Computed values

Ru(0001) with a quarter monolayer of atomic oxygen adsorbed at hcp hollows in a (2×2) arrangement, C atom (bonded to 3 H and Hf, and to Ru of the surface) of intact adsorbed HfCp2Me2, coverage 0.99 per nm² by r2SCAN ΔSCF on r2SCAN+rVV10 geometries (remark: its lab check passed, but had no case like this; at best metastable, as a reacted form is lower) -> C 1s XPS peak position on a Fermi-referenced binding-energy scale calibrated with one measured line 283.95 eV